Calculated properties

According to PBEsol on r2SCAN geometries, the recoil ejection of Cl from the surface of aminated monoclinic HfO2(001), with 3.8 bridging NH2 and 3.8 bridging OH per nm², then modified (added HCl: 5.7 per nm²) (kick along the outward normal to the Cl atom, which has no covalent bonds to the surface and lies 0.08 Å below the highest atom, 1.06 nm² cell at 0 K) (remark: not checked against measurements; it's an ion on the surface but leaves neutral, so this includes moving an electron) has a frozen-atom removal energy (to take neutral Cl far away with every atom frozen) of 5.31 eV.
According to LAK on r2SCAN geometries, an O atom (bonded to 3 Ga; 2.86 Å from the defect) at interstitial H (charge +1; as a hydroxyl; nearest metals Ga at 2.5 Å, Ga at 2.5 Å, In at 2.8 Å, In at 2.8 Å and Ga at 3.2 Å) in non-crystalline InGaZnO4 (remark: such values missed their lab check; a learned potential made the glass; includes a lasting rearrangement of the glass) has a quadrupole coupling C_Q of ¹⁷O of 4.66 MHz.
At the r2SCAN-D4//ωB97X-D3(BJ) level, the gas-phase dissociation BMe3(thf) → BMe3 + THF (thf: tetrahydrofuran) (remark: not checked against measurements) shows a bond dissociation energy at 0 K of 0.26 eV.
At the rev-vdW-DF2 level, HCl* → Cl* + H* on RhAl(110) (Al/Rh-terminated) with 8.9 O/nm² preadsorbed (1.01 nm² of surface per periodic cell) (remark: this method missed its lab check on clean surfaces' barriers; the surface itself rearranges; the saddle has no imaginary mode on a rigid slab; may include a further rebuilding of the surface) shows a reverse activation barrier from the separately adsorbed products of 1.24 eV.
According to RPBE//r2SCAN+rVV10, the etch reaction CuBr(s) + 2 CO(g) → CuBr(CO)2(g) of bulk CuBr (F-43m) (remark: only r2SCAN+rVV10 has a lab check's verdict) has an overall reaction energy per atom removed of -0.79 eV.
According to binary-encounter-Bethe (BEB) theory on Hartree-Fock orbitals with an ωB97M-V threshold, gaseous SeOF4 (name: tetrafluorooxoselenium) (remark: this method missed its lab check) has a peak total electron-impact ionization cross section of 7.35 Å².
According to rev-vdW-DF2, a 6-layer stack of BN in Ab Ca Bc Ca Ab Bc stacking (sites lettered from the bottom, anions in capitals) (remark: not checked against measurements) has a mean electrostatic potential at layer 2's atoms minus layer 1's (from the bottom) of -108.0 mV, a mean electrostatic potential at layer 3's atoms minus layer 2's (from the bottom) of -134.9 mV, a mean electrostatic potential at layer 4's atoms minus layer 3's (from the bottom) of 136.8 mV, a mean electrostatic potential at layer 5's atoms minus layer 4's (from the bottom) of 139.9 mV and a mean electrostatic potential at layer 6's atoms minus layer 5's (from the bottom) of 108.0 mV.
According to r2SCAN+rVV10, one N2 molecule in glassy SnO2 (static geometry at the minimum-energy site of one simulation cell, centre 2.13 Å from the closest atom of the guest-free glass, closest contact N···Sn = 2.26 Å) (remark: a learned potential made the glass; for the intact gas, which may also react with the glass) has a harmonic wavenumber of the guest with the glass held still (highest mode) of 2480 cm-1, a harmonic wavenumber of the guest with the glass held still (2nd highest mode) of 380 cm-1, a harmonic wavenumber of the guest with the glass held still (3rd highest mode) of 330 cm-1, a harmonic wavenumber of the guest with the glass held still (4th highest mode) of 300 cm-1, a harmonic wavenumber of the guest with the glass held still (5th highest mode) of 230 cm-1 and a harmonic wavenumber of the guest with the glass held still (6th highest mode) of 200 cm-1.
At the r2SCAN meta-GGA level, an O atom (bonded to 2 Ga and 1 Zn; 3.84 Å from the defect) at an O vacancy (charge 0; the missing O was bonded to 2 Ga and 1 Zn; nearest metals Ga at 1.2 Å, Ga at 1.6 Å, Zn at 2.1 Å, Zn at 2.8 Å and Ga at 3.2 Å) in amorphous Ga-Zn-O with Ga:Zn = 1:1 (remark: such values missed their lab check; a learned potential made the glass) shows a quadrupole coupling C_Q of ¹⁷O of 5.71 MHz and a field-gradient asymmetry η of 0.67.
At the LAK on r2SCAN geometries level, an O atom (bonded to 1 Ga and 3 Zn; 3.90 Å from the defect) at an O vacancy (charge 0; the missing O was bonded to 2 In, 1 Ga and 1 Zn; nearest metals In at 1.7 Å, In at 1.9 Å, Zn at 2.6 Å, Ga at 3.2 Å and Ga at 3.3 Å) in amorphous InGaZnO_x (In/Ga/Zn molar ratio 5/1/3) (remark: such values missed their lab check; a learned potential made the glass) shows a quadrupole coupling C_Q of ¹⁷O of 3.18 MHz.
At the HISS level, interstitial H near the interface of HfO2/SiO2 on Si0.75Ge0.25(001) strained to Si (0.0 Å into the Si0.75Ge0.25 from interface 1, the upper (001) face of Si0.75Ge0.25 against SiO2, bonded to 1 Ge + 1 Si at charge +1, bonded to 1 Si at charge -1) (remark: one site in one model; the same calculation in HSE06 missed its lab check) shows a transition level above valence band of Si0.75Ge0.25 (+1/0) of 0.60 eV and a transition level above valence band of Si0.75Ge0.25 (0/-1) of 1.01 eV.
According to HSE06 on r2SCAN+rVV10 geometries, La_Zr–V_O complex at the 180° (100) domain wall in orthorhombic Pca2_1 ZrO2 (DW with inverted tetragonal pattern and registered polar layers, defect charge +1, at (0, 0, 0) and (-0.25, -0.25, 0.25) in non-polar parent-cell coordinates, 3c-O site, wall area per defect 51 Å²) (remark: not checked against measurements; a lower state, in which the wall leaves or distant rows reverse, isn't counted; the wall slides freely from some places; the wall is held partway through a step, so it depends on the defects' spacing; uncorrected for its images' field, which can attract the wall) has a binding energy to the wall (positive if they attract) of 1.120 eV.
According to LAK ΔSCF on r2SCAN geometries, a Ga atom (neighbours O at 1.84, 1.87, 1.87 and 1.92 Å; nearest metal In at 3.17 Å; 2.46 Å from the defect) at interstitial H (charge +1; as a hydroxyl; nearest metals Zn at 2.4 Å, Ga at 2.5 Å, Zn at 2.5 Å, In at 2.9 Å and In at 3.1 Å) in amorphous In-Ga-Zn oxide (In:Ga:Zn = 3:2:1) (remark: not checked against measurements; a learned potential made the glass; without the cell's charged background, about 0.2 eV higher per unit of positive charge) has a core-level Ga 2p binding-energy shift (relative to its element's mean in the defect-free film) of 0.07 eV.
At the transition-state theory on HSE06-D3(BJ)//r2SCAN+rVV10 level, the reaction O-Mn(EtCp)* + N2H4 → O-Mn(NHNH2)* + EtCpH (co-reactant's ligand exchange; following O-H* + Mn(EtCp)2 → O-Mn(EtCp)* + EtCpH; the grafted Mn is bonded to one O and one OH of the surface) on hydroxylated α-cristobalite SiO2(101) with 4.9 single silanols per nm² (cell cross-section 1.63 nm² parallel to the surface) (remark: r2SCAN+rVV10 missed its lab check on barriers; the products lie above the transition state) shows a log10 of the rate of crossing the barrier in s⁻¹ (from the gas at 1 Torr, per free site, 100 °C) of -1.3, a log10 of the rate of crossing the barrier in s⁻¹ (from the gas at 1 Torr, per free site, 200 °C) of -0.9, a log10 of the rate of crossing the barrier in s⁻¹ (from the gas at 1 Torr, per free site, 300 °C) of -0.6, a log10 of the rate of crossing the barrier in s⁻¹ (from the gas at 1 Torr, per free site, 400 °C) of -0.4, a log10 of the rate constant of crossing the barrier in s⁻¹ (from the adsorbed state, 100 °C) of -0.6 and a log10 of the rate constant of crossing the barrier in s⁻¹ (from the adsorbed state, 200 °C) of 2.1.
According to r2SCAN meta-GGA, GaN (wurtzite), Li content 8.33% and Hf content 16.7% of cation sites (zero stress, single Ga36Hf8Li4N48 SQS, lowest-energy unconstrained switching path found, 48 f.u. reversed) (remark: not checked against measurements) has a switching barrier of 77.1 meV per formula unit.
At the r2SCAN+rVV10 on rescaled r2SCAN geometries level, the V_Ta–F complex in Ta4N5 (I4/m) (F with 2 Ta and 3 N neighbors, including Ta vacancy formation, chemical potentials from gaseous F2 for F and the pure element for Ta) (remark: not checked against measurements) shows a solution energy (without zero-point energy) of 1.04 eV and a solution energy (with zero-point energy from r2SCAN) of 1.08 eV.
At the RPBE//r2SCAN+rVV10 level, the removal of one surface atom as H2O(g) on initially bare monoclinic WO3(001), after adsorbing 3.7 HBr per nm² (1.08 nm² cell) (remark: not checked against measurements; an upper bound) shows a removal energy (at the easiest site found, with any ligands taken from the surface) of 1.28 eV.
According to HSE06 hybrid DFT, an N vacancy with added O near the interface of SiO2 on Si3N4 (1.8 Å into the amorphous Si3N4 from interface 1) (remark: one site in one model; not checked against measurements) has a binding energy (positive if bound) relative to a free O atom (charge -1 before and after) of 7.53 eV and a binding energy (positive if bound) relative to a free O atom (Fermi level at the CBM of amorphous Si3N4) of 7.53 eV.
At the harmonic transition-state theory on r2SCAN+rVV10//rev-vdW-DF2 level, the reaction IrCp(CO)2* → Ir(cyclo[CCHCHCHCH])(CO)2* + H* on Ir(111) precovered with 5.6 NH per nm² (1.61 nm² of surface per periodic cell) (remark: the same calculation in rev-vdW-DF2 missed its lab check on clean surfaces' barriers; the layer has a lower arrangement that the search missed; counts from the reactant's rearranged layer; the top may be too high, as its layer is in a higher form than the reactant's; the search may have missed a lower arrangement of the layer; may be too fast, as any rise to the separated fragments isn't counted) shows a log10 of the reaction probability per collision from the gas (300 °C, if the layer doesn't block it) of 0.0.
At the rev-vdW-DF2 level, an ordered monolayer of the alcohol C8H18O (R-OH → RO* + H*, R = octyl, H* on a surface anion) on pristine α-Al2O3(1-102) (remark: this kind of calculation missed its lab check) shows a packing density with the lowest energy per molecule (out of 2.74 and 4.11) of 4.11 molecules/nm².
At the HSE06 on r2SCAN+rVV10 geometries level, single-layer NbOI2 with the NbOI2 structure (at -2% strain along the halogen-bridged axis with the other axis held, uniform polarization reversal at fixed lattice) (remark: not checked against measurements; not at this method's own saddle) shows a switching barrier of 30.35 meV per 8-atom cell.
At the ωB97M-V//ωB97X-D3(BJ) level, the metathesis reaction WOF4 + Ga(CH3)3 → WO(CH3)F3 + Ga(CH3)2F in the gas phase (remark: not checked against measurements) shows a reaction enthalpy at 298 K of 4.5 kJ/mol, a Gibbs energy of reaction at 100 °C and 1 bar of -2.4 kJ/mol, a Gibbs energy of reaction at 200 °C and 1 bar of -4.7 kJ/mol, a Gibbs energy of reaction at 300 °C and 1 bar of -7.1 kJ/mol and a Gibbs energy of reaction at 400 °C and 1 bar of -9.5 kJ/mol.
At the RPBE level, the •Ge≡Ge3 defect near the GeO2/Ge(001) interface (1.5 Å into the Ge from interface 2, total charge 0, reaction: Ge-H + H2O → Ge-OH + H2) (remark: one path at one site in one model; not checked against measurements) shows a forward barrier of 1.68 eV.
At the DD-PBE0 on HSE06 geometries level, a defect pair of a vanadium-on-silicon substitution and a phosphorus-on-silicon substitution in 4H-carborundum (P6_3mc) (4H polytype, charge 0, spin 1, on the quasi-cubic site of Si and the quasi-cubic site of Si, about C1 symmetry, nucleus: Si with 4 C at 1.84 to 1.90 Å, 3.09 Å from the atom with the most spin, mean of 2 alike) (remark: the isotropic part lacks core polarization) shows an isotropic ²⁹Si hyperfine coupling a of -18.2 MHz and an axial ²⁹Si hyperfine coupling b (A∥ = a + 2b) of -0.96 MHz.